Computed values

N<sub>O</sub>-Sn<sub>Hf</sub> in monoclinic hafnium oxide in No. 14 (net charge -1, at the O lattice position having 4 Hf atoms 2.14 to 2.25 Å away) was studied in r2SCAN (remark: such values missed their lab check), where its O 1s E<sub>B</sub>(defective) − E<sub>B</sub>(pristine) in the initial-state picture for an atom 3.2 Å from the defect centre equals -0.18 eV, its O 1s E<sub>B</sub>(defective) − E<sub>B</sub>(pristine) in the initial-state picture for an atom 3.3 Å from the defect centre equals -0.22 eV, its O 1s E<sub>B</sub>(defective) − E<sub>B</sub>(pristine) in the initial-state picture for an atom 3.4 Å from the defect centre equals -0.31 eV, its O 1s E<sub>B</sub>(defective) − E<sub>B</sub>(pristine) in the initial-state picture for an atom 3.5 Å from the defect centre equals -0.24 eV, its O 1s E<sub>B</sub>(defective) − E<sub>B</sub>(pristine) in the initial-state picture for an atom 3.6 Å from the defect centre equals -0.20 eV and its O 1s E<sub>B</sub>(defective) − E<sub>B</sub>(pristine) in the initial-state picture for an atom 4.7 Å from the defect centre equals -0.27 eV.
the reaction MoOCl2* → MoOCl* + Cl* on Mo(111) was studied in harmonic transition-state theory on optB88-vdW//rev-vdW-DF2 (remark: the same calculation in rev-vdW-DF2 missed its lab check on barriers), where its lg(k<sub>fwd</sub>/s⁻¹) at 200 °C equals 9.8, its lg(k<sub>fwd</sub>/s⁻¹) at 300 °C equals 10.3, its lg(k<sub>fwd</sub>/s⁻¹) at 400 °C equals 10.7 and its log10 of the site-normalized backward rate constant in s⁻¹ at unit coverages, 300 °C equals 8.3.
Within r²SCAN+rVV10, polar orthorhombic (Pca21) ZrO<sub>2</sub> with La on 6.25% of the cation sites and compensating vacancies on 1.56% of the O sites (single-domain (001) epitaxial film at +3% in-plane biaxial strain, single Zr<sub>30</sub>La<sub>2</sub>O<sub>63</sub> SQS, 1 ∥ long axis, 3 ∥ polarization defined relative to the fluorite phase) (remark: not checked against measurements) is found to have an e33 of -2.58 C m⁻², an e31 of -4.09 C m⁻², an e32 of -2.62 C m⁻², an e15 of -0.82 C m⁻² and an e24 of 0.28 C m⁻².
Within PBEsol on HSE06 geometries, N on Si's site with added H (charge 0; 3.5 Å into the Si from the interface; nearest its centre are H at 1.1 Å, N at 1.1 Å and Si at 2.1 Å) in a stack of SiO<sub>2</sub>-covered Si(001) (remark: atoms' shifts narrowly missed their lab check; one small model of the interface) is found to have a defect-induced initial-state Si 2p CLS of a single atom at 3.9 Å from the centre of the defect of -0.10 eV, a defect-induced initial-state Si 2p CLS of a single atom at 4.1 Å from the centre of the defect of -0.09 eV, an initial-state Si 2p BE shift due to the defect for the atom with the lower of 2 distinct values 4.2 Å from its center of -0.11 eV, an initial-state contribution to the defect-induced Si 2p binding-energy shift ΔE<sub>B</sub> of an individual atom 4.2 Å from the defect center (algebraically higher of 2 distinct shifts at that distance) of 0.00 eV and a defect-induced initial-state Si 2p CLS of a single atom at 4.3 Å from the centre of the defect of -0.15 eV.
the surface reaction Al(acac)I(ads) → AlI(ads) + acac(ads) on the Al/Sc termination of Al<sub>3</sub>Sc(111) (acac: acetylacetonate) was studied in harmonic transition-state theory on optB88-vdW//rev-vdW-DF2 (remark: the same calculation in rev-vdW-DF2 missed its lab check on barriers; DFT didn't follow the whole path), where its lg(k<sub>fwd</sub>/s⁻¹) at 200 °C equals 4.2, its lg(k<sub>fwd</sub>/s⁻¹) at 300 °C equals 6.0, its lg(k<sub>fwd</sub>/s⁻¹) at 400 °C equals 7.2 and its log10 of the site-normalized backward rate constant in s⁻¹ at unit coverages, 300 °C equals 8.1.
Within B2GP-PLYP-D3(BJ)//ωB97X-D3(BJ), the gas-phase ion-pair formation e⁻ + OiPr → Me2CO⁺ + H⁻ + e⁻ (parent molecule: isopropoxyl radical) (remark: not checked against measurements) is found to have an E<sub>th</sub> (thermochemical, 0 K) of 9.50 eV.
polar orthorhombic (Pca21) ZrO2 with Ge on 6.25% of the cation sites, with the dopants filling adjacent cation planes in turn, normal to the polar phase's c axis (stress-free, Zr30Ge2O64 cell, uniform polarization reversal through the tetragonal structure) was studied in PBEsol (remark: not checked against measurements), where its polarization reversal barrier equals 8.1 meV per formula unit, its end-point energy difference of the switching path (final minus initial) at fixed dopant arrangement equals 0.0 meV per formula unit and its P<sub>s</sub> along c (ΔP/2) equals 44.7 μC/cm2.
CCl4 adsorbed on α-cristobalite SiO2(101) with 4.9 single silanols per nm² (coverage 0.61 per nm², intact) was studied in HSE06-D3//r²SCAN+rVV10 (remark: the same calculation in r2SCAN+rVV10 missed its lab check), where its E<sub>ads</sub> (negative for stable adsorption) equals -0.45 eV.
the elementary step Co(CH<sub>3</sub>C(O)CHC(CH<sub>2</sub>)O)_ad → Co_ad + CH<sub>3</sub>C(O)CHC(CH<sub>2</sub>)O_ad on silicon-terminated CoSi<sub>2</sub>(111) was studied in rev-vdW-DF2 (remark: the saddle has no imaginary mode on a rigid slab; the surface itself rearranges; the barrier may be too low, as DFT didn't follow the whole path), where its breaking Co-O bond distance at the TS equals 2.92 Å, its transition-state net Bader charge of the adsorbate equals -2.13 e and its ZPE difference between transition state and initial state equals 0.01 eV.
A full inhibitor layer of 1-octanethiol (bound by OctSH → C8H17S* + ½ H2) on clean (111) facet of Cu (1.48 nm² supercell, coverage of 6.1 molecules/nm²) was studied in optB88-vdW//r²SCAN+rVV10 (remark: r2SCAN+rVV10 missed its lab check on layers' densities and losses), where its mean ΔE<sub>r</sub> per molecule equals -1.85 eV and its energy change on re-adsorption of the most loosely bound inhibitor molecule equals -2.53 eV.
Within r²SCAN+rVV10 on rescaled rev-vdW-DF2 geometries, N in place of one Ti atom 2.2 Å below the TiN(100) surface (relaxed N position: off-site) (remark: the same calculation in rev-vdW-DF2 missed its lab check on pure metals) is found to have a substitutional incorporation energy (N source: gaseous NH<sub>3</sub> minus 3/2 H<sub>2</sub>, Ti sink: crystalline Ti) of 5.04 eV.
the surface reaction CCHCHCC(C)O_ads → CCHCHC_ads + CCO_ads over Ir(111) was studied in r²SCAN+rVV10//rev-vdW-DF2 (remark: the same calculation in rev-vdW-DF2 missed its lab check), where its transition-state energy relative to the adsorbed reactant equals 0.53 eV.
Within ωB97M-V//ωB97X-D3(BJ), gaseous Ta(NEt)H2 (name: (ethylimido)dihydridotantalum) (remark: not checked against measurements; a ground state's spin is unsure) is found to have an AEA of 0.82 eV.
Within harmonic transition-state theory on rev-vdW-DF2, the dissociation of adsorbed AlH<sub>2</sub>(N(CH<sub>3</sub>)<sub>3</sub>) into adsorbed AlH<sub>2</sub> and adsorbed N(CH<sub>3</sub>)<sub>3</sub> on Ru(0001) (remark: this method missed its lab check on barriers) is found to have a lg(k<sub>fwd</sub>/s⁻¹) at 200 °C of 0.1, a lg(k<sub>fwd</sub>/s⁻¹) at 300 °C of 2.5, a lg(k<sub>fwd</sub>/s⁻¹) at 400 °C of 4.2 and a log10 of the site-normalized backward rate constant in s⁻¹ at unit coverages, 300 °C of 6.7.
The etch step (*Si)SiCl3 + HF(g) → *SiH + SiCl3F(g) (HF breaking the last Si-Si back bond) on mono-H-terminated Si(111), one H per top-layer Si (A = 1.15 nm² per surface cell) was studied in RPBE//r²SCAN+rVV10 (remark: not checked against measurements), where its pre-reaction adsorption energy, negative for a bound state equals -0.01 eV, its overall reaction energy, separated reactants to separated products equals -1.42 eV, its reaction energy before product desorption, relative to the separated reactants equals -1.37 eV and its energy change on desorption of the gaseous product equals -0.05 eV.
an M-phase (P21/c) ZrO<sub>2</sub> (011) film with 8 layers of metal ions and vacuum on both sides (after adsorption of 3 HF per 38 Å² on each of the two surfaces) was studied in one-shot HSE06 on r²SCAN+rVV10 orbitals and geometries (remark: not checked against measurements; sensitive to the arrangement of H; the k-mesh can miss a band edge), where its EA (bulk band edge, mean of both faces) equals 3.26 eV.
Within LAK on r²SCAN geometries, an O atom (of a hydroxyl; neighbours Ga at 1.91 Å (which has 5 O), Zn at 2.08 Å (5 O); H at 0.971 Å; 0.97 Å from the defect) at interstitial H (charge +1; as a hydroxyl; nearest metals Ga at 2.4 Å, Zn at 2.5 Å, Ga at 2.5 Å, Ga at 2.8 Å and In at 2.9 Å) in amorphous phase of In-Ga-Zn-O with 2:2:1 cation stoichiometry (remark: such values missed their lab check; a learned potential made the glass; includes a lasting rearrangement of the glass) is found to have a C_Q(¹⁷O) of -6.20 MHz and an EFG asymmetry parameter η of 0.67.
An In atom (bonded to 6 O; 3.75 Å from the defect) at interstitial H (charge -1; as H on metal; nearest metals Ga at 1.5 Å, In at 2.3 Å, In at 2.9 Å, In at 3.1 Å and In at 3.3 Å) in amorphous phase of In-Ga-Zn-O with 2:1:1 cation stoichiometry was studied in r2SCAN (remark: not checked against measurements; a learned potential made the glass; usually not the lowest form at this charge; includes a lasting rearrangement of the glass; without the cell's charged background, about 0.2 eV higher per unit of positive charge; with the core hole its sign may differ), where its In 1s BE shift (initial state only) vs. mean In BE of the defect-free film equals 0.59 eV and its defect-induced initial-state shift in the In 1s binding energy of the same atom equals 0.20 eV.
Within HSE06, Vac<sub>As</sub>-Vac<sub>B</sub> in cubic boron arsenide in No. 216 (ground-state structure at each charge state q) (remark: not checked against measurements) is found to have a relaxation volume at charge +1, Fermi level at the top of the valence band of 1.5 Å³, a relaxation volume ΔV<sub>rel</sub> of the +1 charge state, Fermi energy at the conduction band edge of 0.4 Å³, a ∂E^f/∂ε<sub>biax</sub>, (001) plane, tensile ε > 0, q = +1, E<sub>F</sub> = VBM of -20 meV/%, a minimum ∂E<sub>form</sub>/∂ε over orientations, uniaxial tension along [110] with lateral relaxation, charge state +1, Fermi level at E<sub>v</sub> of -24 meV/% and a max. dE_f/dε over orientations (uniaxial stress ∥ [110], tensile ε > 0, q = +1, E<sub>F</sub> = E<sub>VBM</sub>) of 4 meV/%.
Within r²SCAN+SOC, η2-CuAl in C2/m (remark: not checked against measurements) is found to have a S<sub>F</sub>, summed over both spins of 24.9 Å⁻², an average Fermi velocity of 11.6 ×10⁵ m/s and a density of states at the Fermi level of 0.193 states/(eV atom).
interstitial H in amorphous In-Ga-Zn-O with an In:Ga:Zn atomic ratio of 3:1:1 (S7 (168-atom structural model)) was studied in HSE06 + transition-state theory with r²SCAN prefactors (remark: a learned potential made the glass; the activation energy is too high, to judge by measurements), where its activation energy for defect diffusion (charge +1, 100–400 °C) equals 1.22 eV and its log10 of the Arrhenius prefactor of the diffusivity in cm²/s for charge +1 between 100 and 400 °C equals -1.3.
An O atom (bonded to 3 In; to 4 In without the defect; 1.36 Å from the defect) at interstitial H (charge +1; as a hydroxyl; nearest metals In at 2.6 Å, In at 2.6 Å, In at 2.7 Å, In at 2.8 Å and In at 2.8 Å) in amorphous In-Zn oxide (In:Zn = 1:1) was studied in r2SCAN (remark: such values missed their lab check; a learned potential made the glass; includes a lasting rearrangement of the glass), where its C_Q(¹⁷O) equals -3.56 MHz and its EFG asymmetry parameter η equals 0.88.
a single Al-for-Ti substitution 1.1 Å under the mixed Si–Ti termination of Ti<sub>5</sub>Si<sub>3</sub>(0001) was studied in rev-vdW-DF2 (remark: this method missed its lab check on pure metals), where its substitution energy of Al for Ti relative to bulk Al and bulk Ti equals 1.05 eV.
Within r²SCAN+rVV10, one Nb atom on freestanding single-layer h-BN with an isolated B monovacancy (adsorption geometry, 71-atom sheet under periodic boundary conditions) is found to have an energy of the highest occupied state referenced to the atom-side vacuum level of -3.64 eV and a lowest unoccupied molecular orbital (LUMO) energy with respect to the vacuum on the atom's side of the sheet of -2.88 eV.